{"compound": "gas-phase oxidative addition Ir(C2H4)(acac) + HCl → IrH(C2H4)(acac)Cl", "system": "acac: acetylacetonate", "method": "ωB97X-D3(BJ)", "reaction entropy at 298 K and 1 bar [J/(mol K)]": -147.6, "zero-point contribution to the reaction enthalpy [kJ/mol]": 11.7}